| formula | case | functional | remark | nuclear quadrupole coupling constant C_Q of ⁷¹Ga [MHz] | η (EFG) |
|---|---|---|---|---|---|
| am-InGaZnO<sub>4</sub> | Ga atom (neighbours O at 1.79, 1.84, 1.87 and 1.92 Å; nearest metal Ga at 3.16 Å; 2.33 Å from the defect) at interstitial H (charge +1; as a hydroxyl; nearest metals Ga at 2.3 Å, In at 2.7 Å, In at 2.8 Å, Ga at 2.8 Å and In at 3.0 Å) | LAK on r²SCAN geometries | such values missed their lab check; a learned potential made the glass; the sign means little, as η is near 1 | -17.3 | 0.98 |